Q: What does HSE06 on r2SCAN+rVV10 geometries give for a bilayer of GaSe-type Ga2SeTe (Te-Ga-Ga-Se from the bottom) on GaSe-type Ga2SeTe (Se-Ga-Ga-Te from the bottom) in AbbA BaaB stacking (sites lettered from the bottom, anions in capitals) (remark: not checked against measurements)?
A: The valence band maximum relative to the vacuum above (at 0.19 of the way from Γ to K) is -5.847 eV, the share of the valence band maximum on layer 1 from the bottom is 50 %, the share of the valence band maximum on layer 2 from the bottom is 50 %, the conduction band minimum relative to the vacuum above (at Γ) is -3.966 eV, the share of the conduction band minimum on layer 1 from the bottom is 50 % and the share of the conduction band minimum on layer 2 from the bottom is 50 %.

Task: estimate the RPBE on r2SCAN geometries result for Li migration by the vacancy mechanism in Nb (space group Im-3m) (on Nb's site, paired with a vacancy of Nb) (remark: the same calculation in r2SCAN missed its lab check on differences between solutes).
Answer: activation energy of diffusion with equilibrium vacancies 3.00 eV and activation energy of diffusion at a fixed vacancy concentration 0.39 eV

Task: estimate the RPBE at r2SCAN's lattice result for As on Ga's site next to N on As's site in zinc-blende GaAs (space group F-43m) (charge 0, C3v symmetry, local vibrational mode: the 2nd highest of 2) (remark: may lie within the host's longitudinal optical band).
Answer: harmonic wavenumber (64-site cell, one k-point) 295 cm-1

Q: What does rev-vdW-DF2 give for the band of the rock of CH3 bonded to N (the highest in wavenumber of 3 such; 3 modes per cell) at the reacting site after the step O-SiMe3* + Sn(NMe2)4 → O-Sn(NMe2)3* + SiMe3(NMe2) (earlier: SiMe3(NMe2) binds at O-H and loses NMe2 as HNMe2) on (101)-oriented alpha-cristobalite SiO2 with 4.9 Q3 Si-OH surface sites per nm² (cell area 1.6 nm²) (remark: such values missed their lab check in r2SCAN+rVV10; the product may have lower forms)?
A: The harmonic wavenumber (intensity-weighted mean) is 1215 cm-1.